Calculated properties

Task: estimate the ωB97M-V//ωB97X-D3(BJ) result for the gas-phase dissociative electron attachment e⁻ + InMe(OtBu) → In(OtBu) + CH3⁻ (remark: not checked against measurements).
Answer: thermodynamic threshold energy at 0 K 0.63 eV

Q: What does RPBE//r²SCAN+rVV10 give for the removal of one surface atom as SiCl2(g) on Si(110), with one H on each top Si atom, after adsorbing 3.2 HCl per nm² (1.25 nm² cell) (remark: not checked against measurements; a rebuilt layer, which a real surface needn't reach; an upper bound)?
A: The energy cost of removal at the easiest site found, with any ligands abstracted from the surface is 0.80 eV.

Task: estimate the RPBE//rev-vdW-DF2 result for the reaction Me-amd* + H2O2* → HMe-amd* + OOH* on Ni(111) (HMe-amd: N,N'-dimethylacetamidine, Me-amd: N,N'-dimethylacetamidinate) (remark: a reactant or product has no intact minimum).
Answer: activation energy relative to the separately adsorbed reactants 0.14 eV

Q: What does rev-vdW-DF2 give for Ni(CO)4 adsorbed on Al/Ni-terminated NiAl(110)?
A: The ΔE_ZPE,ads is -0.01 eV, the net QTAIM charge on the adsorbate is -0.71 e, the work function shift on adsorption at 1 adsorbate per 0.94 nm² is -0.25 eV and the wavenumber of the stiffest harmonic adsorbate mode is 2067 cm-1.

Q: What does HSE06 (partly with r²SCAN force constants) + T-matrix and Boltzmann transport give for a substitutional F impurity at the O site (FO) in zinc(II) oxide (ZnO) (charge state +1, free-carrier scattering neglected, defect concentration 1 × 10²⁰ cm⁻³) (remark: the same calculation in r2SCAN missed its lab check on dopants that give free carriers; the longest shear waves are probably too slow)?
A: The mean phonon-defect scattering rate τ⁻¹ at 0.5 THz from the mass perturbation V_M alone is 2.2e-05 ns⁻¹ and the mean phonon-defect scattering rate τ⁻¹ at 1 THz from the mass perturbation V_M alone is 0.00032 ns⁻¹.

Task: estimate the DFT-r2SCAN result for a Zn atom (bonded to 4 O; 3.23 Å from the defect) at an O vacancy holding one H (charge -1; as H on metal; the missing O was bonded to 2 Ga and 1 Zn; nearest metals Ga at 1.9 Å, Zn at 1.9 Å, Ga at 2.4 Å, Zn at 3.2 Å and Ga at 3.3 Å) in amorphous Ga-Zn-O with Ga:Zn = 1:1 (remark: such values missed their lab check; a learned potential made the glass; metals trap two of the electrons, and in HSE06 such forms are almost never as stable as charge +1).
Answer: ⁶⁷Zn quadrupolar coupling constant C_Q 27.4 MHz and EFG asymmetry parameter η 0.36

Task: estimate the ωB97X-D3(BJ) result for gaseous HfCl3I⁺ (doublet, cation of: trichloroiodohafnium).
Answer: shortest distance from the central hafnium atom to a ligand chlorine atom 2.276 angstrom, max. central atom-ligand distance d(Hf-Cl) 2.296 angstrom, distance between the hafnium and iodine atoms 2.812 angstrom, θ(Cl–Hf–Cl) 116 degrees, min ∠Cl-Hf-I 84 degrees and widest Cl–Hf–I angle 110 degrees

Q: What does vdW-DF2 give for Co2(CO)8 on clean CoSi2(111) with a Si-Co-Si trilayer termination (coverage 0.91 per nm², reacted: split into 2 × CoC4O4 (on Co and Si), 1 Co-Co bond opened) (remark: not checked against measurements; other products may be lower)?
A: The adsorption energy of the reacted state relative to the gas-phase molecule (negative if exothermic) is -0.93 eV.

Task: estimate the RPBE-D3//r²SCAN+rVV10 result for H2O adsorbed at the bare (111) facet of Cu2O (intact molecule, surface coverage 0.81 nm^-2).
Answer: ΔE_ads (negative means binding) -0.92 eV

Task: estimate the LC-ωPBE-D3(BJ)/SMD//B3LYP-D4 result for NH2O⁻-mediated Si–N bond breaking in the Si(NH2)2F-NHSiH3 cluster model of silicon nitride in water (3 extra explicit H2O, [etchant] = 1 M, associative pathway) (remark: this method missed its lab check).
Answer: relative free energy ΔG of the adduct INT3 at 25 °C with the separated reactants as reference 4.7 kJ/mol, Gibbs free energy of the fourth transition state (H transfer) relative to the separated reactants at 25 °C 29.6 kJ/mol, relative Gibbs energy of intermediate 4 (adduct, 25 °C, separated reactants taken as zero) 28.7 kJ/mol and ΔG(separated reactants → product complex) at 25 °C -33.9 kJ/mol

Task: estimate the DFT-r2SCAN result for Sn on Hf's site next to interstitial N in monoclinic HfO2 (P21/c) (charge +2, C1 symmetry, local vibrational mode: the highest of 2) (remark: its lab check passed, but had no case like this).
Answer: isotopic shift in harmonic frequency on replacing the defect's ¹⁴N with ¹⁵N -23.5 cm-1 and harmonic isotopic shift on replacing ¹⁶O with ¹⁸O at a site 1.35 Å from the defect's N -15.7 cm-1

Task: estimate the DFT-HSE06 result for the P vacancy (VP) in gallium(III) phosphide (GaP) (charge 0, spin 1/2, about Cs symmetry, nucleus: P with 4 Ga at 2.35 to 2.37 Å, 2.36 Å from the atom with the most spin, mean of 2 alike) (remark: this charge is never the stable one; the isotropic part lacks core polarization).
Answer: ³¹P isotropic hyperfine interaction a_iso 59.9 MHz and anisotropic part of the ³¹P hyperfine tensor, (A∥ − a_iso)/2 11.8 MHz

Task: estimate the CCSD(T)//ωB97X-D3(BJ) result for the gas-phase dissociative ionization e⁻ + Ti(NMe2)(OH) → Ti(NMe2)⁺ + OH + 2 e⁻ (remark: not checked against measurements).
Answer: thermodynamic threshold energy at 0 K 11.36 eV

Task: estimate the DFT (LDA) result for tetragonal (P42/nmc) ZrO2 with Gd on 6.25% of the cation sites and compensating vacancies on 1.56% of the O sites (clamped to the polar phase's (001) plane at +3% biaxial strain, in its own lowest orientation, one quasi-random Zr30Gd2O63 cell) (remark: not checked against measurements; the tetragonal cell is distorted, and is tetragonal only on average).
Answer: shortest lattice parameter of the pseudocubic cell 5.027 angstrom, length of the middle pseudocubic axis 5.194 angstrom and longest pseudocubic lattice parameter 5.372 angstrom

Q: What does HSE06 + Boltzmann transport with a constant relaxation time give for SrAg2Ge2 (I4/mmm) (r2SCAN structure) (remark: the same calculation in r2SCAN missed its lab check on Hall coefficients for a constant mean free path; a component's sign depends on the scattering that is assumed)?
A: The initial slope dρ_H/dB of the ordinary Hall resistivity for B ∥ a at 295 K (negative if electron-like) is -1.02 ×10⁻¹⁰ m³/C, the low-field ordinary R_H (295 K, H ∥ c) is -0.683 ×10⁻¹⁰ m³/C and the low-field ordinary Hall constant at 295 K, averaged over field directions (positive if hole-like) is -0.911 ×10⁻¹⁰ m³/C.

Task: estimate the r²SCAN-D4//ωB97X-D3(BJ) result for an intermediate formed when HfI4 undergoes gas-phase ligand exchange with AlCl3 to yield HfClI3 and AlCl2I (singlet spin state, old bonds retained alongside the new) (remark: not checked against measurements).
Answer: enthalpy at 298 K with respect to the infinitely separated reactants -76.3 kJ/mol

Q: What does r²SCAN on r²SCAN+rVV10 geometries give for one N2 molecule in organosilicate glass (SiCOH) with two methyl groups to three Si (modelled as Si27C18O45H54) (remark: not checked against measurements; the glass is a bond-switching model; in some cells the top is approximate, as no saddle converged, or the gas only turns or shifts at the saddle, or what the saddle joins is unconfirmed, or one of the path's saddles is unconfirmed, so the barrier may be too low)?
A: The median E_a for permeation (highest transition state on the easiest route through the glass vs. the free gas, n = 5 cells) is 0.36 eV and the energy barrier for diffusion along the easiest path through the glass (highest point minus lowest-energy site, median of 5 supercells) is 0.38 eV.

Task: estimate the PBE0-D3(BJ)//ωB97X-D3(BJ) result for gaseous GaHCl2 (name: dichlorohydridogallium) (remark: not checked against measurements).
Answer: adiabatic IP 10.75 eV, E(neutral) − E(anion) with both at the neutral equilibrium geometry 0.21 eV, AEA 1.31 eV and anion VDE 2.49 eV

Q: What does HSE06 at r²SCAN's lattice give for an interstitial N atom (N_i) in β-gallium(III) oxide (charge +2, C1 symmetry, local vibrational mode: the highest of 2, mainly a stretch of O-N) (remark: its lab check passed, but had no case like this)?
A: The harm. freq. is 1345 cm-1.

Task: estimate the LAK on r²SCAN geometries result for an O atom (bonded to 2 In and 1 Ga at 1.85 to 2.22 Å) in amorphous In-Ga-O with In:Ga = 2:1 (quenched sample no. 2, free of defects) (remark: such values missed their lab check; a learned potential made the glass).
Answer: ¹⁷O C_Q 5.35 MHz

Q: What does transition-state theory on rev-vdW-DF2//r²SCAN+rVV10 give for MoO2Cl2 adsorbed on a full inhibitor layer of pivalic acid (bound by tBuCOOH → C5H9O2* + ½ H2; 3.9 per nm²) on pristine TiN(100) (simulation cell cross-section 1.78 nm²) (remark: not checked against measurements; the adsorbed precursor is ionized, so this holds only at about one per cell; the reference layer relaxed to a lower form; with estimated vibrations)?
A: The log10 of the rate constant for non-dissociative desorption in s⁻¹ at 250 °C is 12.7.

Q: What does rev-vdW-DF2 give for the transition state for diffusion of H into the Cu(111) surface (the most weakly bound atom of an adsorbed layer of 9.9 H atoms/nm² (5 per cell), with the others left on the surface, between its most stable site on the surface and that up to 2.15 Å deep) (remark: the saddle leads to a state with another adatom moved)?
A: The H vib. freq. (fixed host, lower of 2 modes ⊥ to path) is 1215 cm-1 and the higher frequency of the two H modes orthogonal to the reaction coordinate in a rigid host is 1776 cm-1.

Q: What does rev-vdW-DF2 give for a 3-atom Ti cluster on monolayer WSe2 (unreacted with the surface) (remark: the same calculation in r2SCAN+rVV10 missed its lab check; rests on an intact structure that is metastable against reacting with the surface)?
A: The energy of the heaped or upright form less the flat-lying form is 2.00 eV.

Q: What does DFT-r2SCAN give for a Si dangling bond (backed by two Si and one O) with B in place of the Si near the interface of HfO2/SiO2 on Si(001) (distance from interface 1 0.6 Å, within Si, upper (001) face adjoining SiO2) (remark: one site in one model; one charge is only metastable; its depth differs with its charge; the same calculation in HSE06 missed its lab check)?
A: The (+1/0) charge transition level above the Si VBM is -1.85 eV.

Task: estimate the DFT-r2SCAN result for an O vacancy with added H near the interface of amorphous HfO2 on amorphous InGa3Zn2O8 (2.5 Å into the amorphous InGa3Zn2O8 from interface 1) (remark: one site in one model; includes a wider rearrangement of the stack; a lower structure may be missing; the passivant doesn't stay bonded at the defect; not checked against measurements).
Answer: E_b(H) at E_F = E_V of a-InGa3Zn2O8 (vs. free H atom, E_b > 0 means bound) 5.05 eV, binding energy E_b referenced to an isolated H atom, positive for a bound state, for the Fermi level at the middle of the amorphous InGa3Zn2O8 band gap 4.20 eV and binding energy of H relative to a free H atom (positive if bound), Fermi level at the CBM of amorphous InGa3Zn2O8 3.34 eV

Task: estimate the ωB97M-V//ωB97X-D3(BJ) result for the gas-phase ion-pair formation e⁻ + PH(NHMe)2 → PH(NHMe)⁻ + NHMe⁺ (rearranged) + e⁻ (remark: not checked against measurements).
Answer: thermodynamic threshold energy at 0 K 8.45 eV

Q: What does scalar-relativistic CCSD(T) give for a pair of neutral Ne and Cs atoms in vacuum (lowest-lying state found, measured from the free-atom dissociation limit) (remark: not checked against measurements)?
A: The potential energy of interaction with the atoms 0.6 Å apart is 624.6 eV, the potential energy of interaction with the atoms 0.7 Å apart is 390.5 eV, the potential energy of interaction with the atoms 0.8 Å apart is 243.2 eV, the potential energy of interaction with the atoms 0.9 Å apart is 150.9 eV, the potential energy of interaction with the atoms 1 Å apart is 95.72 eV and the potential energy of interaction with the atoms 1.1 Å apart is 62.77 eV.

Q: What does RPBE give for Si2H6 adsorbed on the bare (111) facet of Pt (coverage 0.94 per nm², reacted: split into 2 × SiH (on Pt) and 4 × H (on Pt), 4 Si-H and 1 Si-Si bonds opened) (remark: the same calculation in r2SCAN+rVV10 missed its lab check)?
A: The adsorption energy of the reacted state relative to the gas-phase molecule (negative if exothermic) is -4.44 eV.

Q: What does DFT-HSE06 give for a substitutional vanadium impurity at the Si site in low quartz (silicon dioxide) (most favourable atomic arrangement for each defect charge) (remark: the supercell may bias an open shell's anisotropy; not checked against measurements)?
A: The lowest principal value of the elastic dipole tensor for q = -1, E_F = E_VBM (positive = expansive) is 0.5 eV, the elastic dipole tensor, middle principal component, q = -1, E_F at VBM, positive if the defect expands the lattice is 2.4 eV and the maximum eigenvalue of the elastic dipole tensor P_ij for q = -1 and E_F = E_VBM (positive = expansive) is 6.9 eV.

Q: What does B2GP-PLYP-D3(BJ)//ωB97X-D3(BJ) give for the formation of the Te(NH2)⁺/Cl⁻ ion pair in electron collisions with free TeCl(NH2) molecules (remark: not checked against measurements; a ground state's spin is unsure)?
A: The thermodynamic threshold energy at 0 K is 7.27 eV.

Task: estimate the DFT-r2SCAN result for an O atom (bonded to 1 In, 1 Ga and 2 Zn; to 1 Ga and 2 Zn without the defect; 2.54 Å from the defect) at interstitial H (charge -1; as H on metal; nearest metals Zn at 1.6 Å, Zn at 1.7 Å, Ga at 2.8 Å, Zn at 3.3 Å and Ga at 3.3 Å) in amorphous oxide with a metal composition of In:Ga:Zn = 2:1:2 (remark: not checked against measurements; a learned potential made the glass; usually not the lowest form at this charge; without the cell's charged background, about 0.2 eV higher per unit of positive charge; with the core hole its sign may differ).
Answer: ΔE_B(O 1s, initial state) with respect to the pristine-film O average -0.01 eV and O 1s BE shift (initial state only, same atom, defective minus pristine) 0.13 eV

Task: estimate the HSE06 (relaxed in HSE06) result for missing oxygen atom in amorphous In-Ga oxide with an In-to-Ga atomic ratio of 3:1 (E_F at CBM, ½O2 as reference state, 180-atom structure no. 6) (remark: a learned potential made the glass; not checked against measurements).
Answer: defect formation energy at the lowest-energy site, q = +2 1.50 eV and defect formation energy at the lowest-energy site, q = 0 2.15 eV